Computed values

At the r²SCAN+rVV10 level, the band of the Si-O stretch of OH bonded to Si (mixed with the motion of the slab's own bonds; the lower in wavenumber of 2 such; one mode per cell) at the reacting site before the step O-Hf(C5H5)(NMe2)2* → O-HfH(C5H5)(NMe2)* + MeN=CH2 (earlier: HfCp(NMe2)3 binds at O-H and loses NMe2 as HNMe2) on α-cristobalite SiO2(101) with 4.9 single silanols per nm² (1.6 nm² cell) shows an average length of the stretching bonds of 1.634 Å, a bond-parallel Cartesian force constant k∥ between the two bonded atoms of 25.1 eV/Å² and a fraction of the band's vibrational character from the assigned motion of 75 %.
At the DFT (PBEsol) level, the band of the Si-Cl stretch of Cl bonded to Si (one mode per cell) at the reacting site after the step AsCl3(g) → AsCl2* + Cl* (at the two atoms of one dimer (bare Si and bare Si)) on otherwise Cl-covered Si(001)-2×1 (2.4 nm² cell) (remark: the product may have lower forms) shows an average length of the stretching bonds of 2.061 Å.
At the rev-vdW-DF2 level, the band of the antisymmetric N-H stretch of weakly hydrogen-bonded NH2 bonded to Si (3 modes per cell) at the reacting site before the step N-H* + Hf(OMe)4 → N-Hf(OMe)3* + MeOH on β-Si3N4(0001) with 6.0 NH2 and 6.0 NH per nm² (1.5 nm² cell) shows an average length of the stretching bonds of 1.021 Å.